[r2SCAN+rVV10] a-SiO2 surface at a coverage of 4.1 OH/nm², band of the bend of OH bonded to Si (mixed with the bend of OH bonded to Ru and Si; the lower in wavenumber of 2 such; one mode per cell) at the reacting site before the step O-H* + O-Ru(EtCp)* → (O)2Ru* + EtCpH (earlier: Ru(EtCp)(dmpd) binds at O-H and loses dmpd as Hdmpd; dmpd = 2,4-dimethylpentadienyl), lateral cell size 1.5 nm² (remark: not checked against measurements; one small patch, and a learned potential made the glass): infrared intensity I⊥ (per cell, field perpendicular to the surface plane) = 12 km/mol